DFT results

At the TPSS level, In substituting for Cd (site 2 of 2) in CdZn2O3 (P3m1) (1 in 6) shows a calculated gap between filled and empty levels of 0.000 eV.
In the lab, ZrO2 (phase not stated) shows an electron affinity of 2.07 eV. At the HSE06@PBE level, a (100)-oriented t-zirconium oxide surface (5.4 Å film) shows an electron affinity of 1.48 eV.